{"formula": "rock-salt KCl", "sg": "Fm-3m", "xc": "r2SCAN0", "remark": "of the electrons alone, at long wavelengths", "real part of the refractive index": 1.48, "birefringence": 0.000, "measured": "refractive index 1.454 (at 10600 nm)"}
{"formula": "zinc blende GaP", "sg": "F-43m, cubic", "xc": "r2SCAN0", "remark": "of the electrons alone, at long wavelengths", "real part of the refractive index": 2.90, "birefringence": 0.000, "measured": "refractive index 3.452 (zincblende, about 540-590 nm where possible)"}